the aqueous cleavage of the Ge-Si bond of Ge(OSiH3)2(SiH3)-SiH3 (a cluster model of SiGe under its native oxide) by F⁻ (3 further explicit waters, etchant at 1 mol/L, associative path) was studied in ωB97M-V/SMD//B3LYP-D4 (remark: this method missed its lab check), where its Gibbs energy of the reactant complex relative to the separated reactants (25 °C) equals 8.5 kJ/mol, its Gibbs energy of the first intermediate relative to the separated reactants (adduct, 25 °C) equals 16.2 kJ/mol, its Gibbs energy of the second transition state relative to the separated reactants (Ge-O forms and Ge-Si breaks, 25 °C) equals 130.3 kJ/mol, its Gibbs energy of the second intermediate relative to the separated reactants (with the bond broken and a new group on the center, 25 °C) equals 125.4 kJ/mol and its Gibbs energy of the product complex relative to the separated reactants (25 °C) equals -17.7 kJ/mol. Within r²SCAN+rVV10, the reaction Cl* + H* → HCl(g) (recombinative desorption) at facing atoms of two dimer rows (Si-Cl and Ge-H) on clean Si(001)-(2×1) apart from the reaction site (2.36 nm² cell) (remark: a state with two lone dangling bonds may have a lower, spin-polarized form) is found to have a zero-point correction to the reaction energy (to the separated products) of -0.07 eV. Within DD-r²SCAN, a vacancy on the gallium sublattice complexed with a vacancy on the nitrogen sublattice in GaN (in its lowest form at each charge) (remark: not checked against measurements) is found to have a transition level above valence band (0/-1) of 1.42 eV, a pressure coefficient of the transition level's height above the valence band (0/-1) of -60 meV/GPa and a pressure coefficient of the transition level's depth below the conduction band (0/-1) of 98 meV/GPa. Within rev-vdW-DF2, the band of the C-H stretch of CH bonded to three C (mixed with the motion of the slab's own bonds; 16 modes per cell) on diamond (111) face with all top-layer carbon atoms singly terminated by hydrogen (0.9 nm² cell) (remark: not checked against measurements) is found to have an infrared intensity (per cell, field normal to the surface) of 210 km/mol. Within rev-vdW-DF2, CH$_2$CCCHCH$_2$CHC* dissociation into CCHCH$_2$CHC* and CH$_2$C* on Ir(111) is found to have a C-C distance in the transition state (breaking bond) of 1.89 Å, a magnitude of the transition state's imaginary frequency (rigid slab) of 646 cm-1, a net Bader charge on the adsorbate in the transition state of -0.78 e and a zero-point correction to the forward barrier of -0.06 eV. Within PBEsol, the band of the Si-H stretch of SiH bonded to three Si (2 modes per cell) at the reacting site after the step Cl* + H* → HCl(g) (at two bonded surface atoms (Si-Cl and Ge-H)) on Si(110) slab with H atoms on the remaining surface sites (1.3 nm² cell) (remark: the product may have lower forms) is found to have a harmonic wavenumber (intensity-weighted mean) of 2081 cm-1. gaseous Te(SH) (name: (sulfanyl)tellurium) was studied in ωB97M-V//ωB97X-D3(BJ), where its Te 5p share of the orbital emptied by vertical ionization equals 95 % and its root-mean-square radius of the orbital emptied by vertical ionization equals 1.6 Å. Within rev-vdW-DF2, surface-bound SiH on (210)-oriented TiSi (silicon termination, axial lengths b < c < a) (remark: this method missed its lab check) is found to have a formation energy (against SiH4(g) and H2(g)) of -0.16 eV. N on Te's site beside a vacancy of Te in the same plane in free-standing monolayer 2H-MoTe2 was studied in HSE06 (remark: such sites, shapes and spins missed their lab check), where its net spin moment (charge -1) equals 0.0 μB, its distance from the N atom to its nearest neighbour, Mo (charge -1) equals 1.91 Å, its Bader charge of the N atom (charge -1) equals -1.24 e, its distance from the N atom to its nearest neighbour, Mo (charge -2) equals 1.96 Å and its Bader charge of the N atom (charge -2) equals -1.25 e. substitutional F on the O site in amorphous In-Zn-O (In:Zn = 1:1) (at an O site originally bonded to Zn at 1.97 Å, Zn at 1.98 Å, Zn at 2.02 Å, In at 2.21 Å, Fermi level at the conduction band minimum, against ½F2 and ½O2) was studied in HSE06 (remark: a learned potential made the glass; not checked against measurements; one site in one model), where its formation energy (charge +1) equals -1.59 eV. Within r2SCAN, charge-compensated Gd/Ti co-doped polar orthorhombic HfO$_2$ (Pca2_1) with Gd on 6.25% and Ti on 3.12% of cation sites and vacancies on 1.56% of O sites (stress-free, one quasi-random Hf29Gd2TiO63 cell) is found to have a mean static permittivity (at fixed strain) of 23.4, a static permittivity along the long axis a (at fixed strain) of 19.8, a static permittivity along b (at fixed strain) of 24.5 and a static permittivity along the polar axis c (at fixed strain) of 26.0. layered hexagonal (held flat) AlN with Ca on 16.7% of the cation sites and Ta on 8.33% of the cation sites (stress-free, one quasi-random Al36Ca8Ta4N48 cell) was studied in r²SCAN+rVV10, where its effective coordination number of Al equals 4.4, its mean bond length of Al equals 1.967 Å, its effective coordination number of Ca equals 4.8, its mean bond length of Ca equals 2.238 Å, its effective coordination number of Ta equals 4.6 and its mean bond length of Ta equals 2.013 Å. Sn on P's site in zinc-blende BP [F-43m] (charge -1) was studied in r2SCAN, where its on-site force constant of Sn (in any direction) equals 21.0 eV/Å². Within HSE06, fluorine-site arsenic in rutile MgF$_2$ [P4$_2$/mnm] (remark: this charge state isn't settled) is found to have a distance from the As atom to its nearest neighbour, F (charge +4) of 1.80 Å, a displacement of the As atom from the lattice site (charge +4) of 1.36 Å, a distance from the As atom to its nearest neighbour, F (charge +3) of 1.79 Å, a displacement of the As atom from the lattice site (charge +3) of 1.44 Å, a distance from the As atom to its nearest neighbour, F (charge +2) of 1.88 Å and a displacement of the As atom from the lattice site (charge +2) of 1.14 Å. Within ωB97X-D3(BJ), gaseous WClBr⁻ (sextet, anion of: bromochlorotungsten) (remark: a ground state's spin is unsure; the ion may have a lower form) is found to have a zero-point energy of 0.037 eV. Interstitial molybdenum ($\mathrm{Mo_{i}}$) diffusion in Ti$_2$CN [I4$_1$/amd] (an ordered alloy) was studied in r2SCAN, where its Bader charge of Mo (in the lowest state) equals 0.91 e, its magnetic moment of Mo (in the lowest state) equals 0.0 μB, its relaxation volume (in the lowest state) equals 25.1 Å³, its shortest Mo-N distance (in the lowest state) equals 1.91 Å, its shortest Mo-C distance (in the lowest state) equals 1.92 Å and its shortest Mo-Ti distance (in the lowest state) equals 2.06 Å. V_O + H near the interface of a-SiO$_2$ on a-InGaZnO$_4$ (model 2) (0.5 Å into the amorphous InGaZnO4 from interface 1) was studied in HSE06 (remark: one site in one model; the passivant doesn't stay bonded at the defect), where its net spin moment (charge state +3) equals 0.00 μB, its length of the H atom's shortest bond, to O (charge state +3) equals 0.966 Å and its intrinsic atomic orbital (IAO) charge of the H atom (charge state +3) equals 0.41 e. a substitutional nitrogen impurity (N_O) in amorphous In-Ga-Zn-O of composition In:Ga:Zn = 10:1:1 (at an O site originally bonded to Ga at 1.87 Å, In at 2.19 Å, In at 2.31 Å, Fermi level at the conduction band minimum, against ½N2 and ½O2) was studied in r2SCAN (remark: a learned potential made the glass; not checked against measurements, and a related check on crystals missed; one site in one model), where its formation energy (charge +1) equals 5.21 eV. GeF$_3$–SnH$_3$ in an aqueous environment (before any attack on the bond shown by the dash) was studied in ωB97M-V/SMD//B3LYP-D4, where its Ge-Sn Wiberg bond order (bond to the leaving group) equals 0.81, its intrinsic atomic orbital charge on the central Ge equals 1.38 e, its intrinsic atomic orbital charge on the leaving Sn equals 0.71 e, its HOMO energy equals -10.815 eV and its LUMO energy (may be a diffuse state) equals 0.402 eV. Within r2SCAN, an interstitial N atom at the 3C-SiC(111)/tetragonal MoSi$_2$(110) coincidence interface with Si termination on the SiC side (most stable interstitial site, one solute atom per 0.71 nm², matched at 4:9 surface cells, rotated by 0.1°, SiC strained by -2% and -2.3%) (remark: not checked against measurements; an idealized interface, with no sites tried inside the SiC) is found to have a segregation energy from an interstitial site in bulk MoSi2 (negative if bound) of -4.98 eV. Within PBEsol, polar orthorhombic (Pca21) HfO2 (clamped to the polar phase's (101) plane at +1% biaxial strain, in its own lowest orientation) (remark: not checked against measurements) is found to have an energy relative to the polar Pca21 film of -0.2 meV per formula unit. Within r²SCAN with HSE06 band edges, a nitrogen interstitial in β-Ga$_2$O$_3$ (remark: a lower state may be missing; a further charge may be stable) is found to have a highest stable charge of 3 e and a lowest stable charge of -1 e. Within a collision-limit estimate on ωB97M(2)//PBE0-D3(BJ), the gas-phase reaction ZrH4 → ZrH3 + H (remark: not checked against measurements) is found to have a log10 of an upper bound on the high-pressure rate constant in s⁻¹ (200 °C) of -15.9, a log10 of an upper bound on the high-pressure rate constant in s⁻¹ (300 °C) of -10.1 and a log10 of an upper bound on the high-pressure rate constant in s⁻¹ (400 °C) of -6.1. Within r²SCAN+rVV10, the etch step (*O)3Si(CH3) + H2O(g) → (*O)3Si(OH) + CH4(g) (H2O replacing CH3) on α-cristobalite SiO2(101) with 4.9 Si-CH3 per nm² (1.63 nm² cell) (remark: not checked against measurements) is found to have an adsorption energy before reaction (negative if bound) of -0.41 eV, a reaction energy (from the separated reactants to the separated products) of -1.21 eV, a reaction energy (from the separated reactants to the adsorbed products, before desorption) of -1.30 eV and a desorption energy of the gaseous product of 0.09 eV.